{"formula": "half-Heusler MgPtSb", "xc": "RPBE", "remark": "not checked against measurements", "Fermi surface area (both spin channels included) [Å⁻²]": 24.9, "⟨vF⟩ [×10⁵ m/s]": 8.45, "Fermi-level DOS per atom [states/(eV atom)]": 0.454}
{"formula": "the gas-phase dissociative ionization e⁻ + GeH2(tBu) → GeH2 + tBu⁺ + 2 e⁻", "xc": "B2GP-PLYP-D3(BJ)//ωB97X-D3(BJ)", "remark": "not checked against measurements", "thermochemical threshold Eth(0 K) [eV]": 8.58}
{"formula": "iridium thermal ALD on the Ir(111) surface by alternating IrCl(CO)3 and N2O pulses", "case": "doses: 10 Pa for 2 s then 100 Pa for 10 s, with 5 s purges", "xc": "a mean-field microkinetic model on r2SCAN+rVV10//rev-vdW-DF2 (worse than guessing on published processes)", "remark": "this model missed its lab check; the model has no sink for the precursor's carbon, so any that stays limits growth; no growth of Ir, with solid IrO2 favoured; that may be false, as this functional puts deposition too far uphill; not yet steady", "net per-cycle Ir growth at 100 °C [atoms/nm²]": 0.00}
{"formula": "wurtzite AlN co-doped with Zn (25% of cation sites) and Hf (25% of cation sites)", "case": "0 GPa, Al24Zn12Hf12N48 quasirandom supercell, single configuration, one polar domain", "xc": "r2SCAN+rVV10", "remark": "not checked against measurements", "elastic stiffness constant C11 [GPa]": 284, "elastic stiffness constant C12 [GPa]": 143, "elastic stiffness constant C13 [GPa]": 128, "elastic stiffness constant C33 [GPa]": 199, "elastic stiffness constant C44 [GPa]": 87}
{"formula": "pristine rhodium (111) substrate", "case": "Cl atom (bonded to 3 Rh of the surface) of reacted WCl6 (split into Cl5W (on Rh) and Cl (on Rh)), adsorbate coverage of 1.01 per nm²", "xc": "PBEsol ΔSCF on r2SCAN+rVV10 geometries", "remark": "its lab check passed, but had no case like this; other products may be lower", "binding energy Eb of the chlorine 2p3/2 level with respect to the Fermi energy after calibration to one experimental line [eV]": 198.68}
{"formula": "reactant complex of the gas-phase reaction Hf(CH3O)(MeCp)2(CH3) + Si(OH)(NH2)3 → Hf(OSi(NH2)3)(CH3O)(MeCp)(CH3) + MeCpH", "case": "singlet; second reactant: a molecular model of a silanol on nitride; surface modeled: silicon nitride; MeCpH: 1-methylcyclopentadiene", "xc": "PBE0-D3(BJ)//ωB97X-D3(BJ)", "remark": "not checked against measurements", "enthalpy relative to the separated reactants at 298 K [kJ/mol]": -36.8}
{"formula": "ligand redistribution BBr3(g) + Zn(C2H5)2(g) → BBr2CH2CH3(g) + Zn(C2H5)Br(g)", "xc": "transition-state theory with Eckart tunneling on PW6B95-D3(BJ)//ωB97X-D3(BJ)", "remark": "not checked against measurements", "log10 of the high-pressure-limit rate constant (cm³ molecule⁻¹ s⁻¹) at 100 °C": -16.2, "log10 of the high-pressure-limit rate constant (cm³ molecule⁻¹ s⁻¹) at 200 °C": -16.1, "log10 of the high-pressure-limit rate constant (cm³ molecule⁻¹ s⁻¹) at 300 °C": -16.0, "log10 of the high-pressure-limit rate constant (cm³ molecule⁻¹ s⁻¹) at 400 °C": -15.9}
{"formula": "amorphous Si3N4, surface groups: 4.3 NH2/nm² + 4.3 NH/nm²", "case": "reaction NH2* + FC6H4NH2 → C6H5FN* + NH3, 1.16 nm² slab cell, gas phase at 10 Pa", "xc": "transition-state theory on optB88-vdW//r2SCAN+rVV10", "remark": "not checked against measurements; its edge-sharing tetrahedra may be unusually reactive; one patch of a glass that a learned potential made; the slab has a lower form; with estimated vibrations", "EA (Arrhenius) for volatile product desorption at 250 °C [eV]": 0.52, "log10 of the desorption rate constant of the gaseous product in s⁻¹ at 250 °C": 11.2}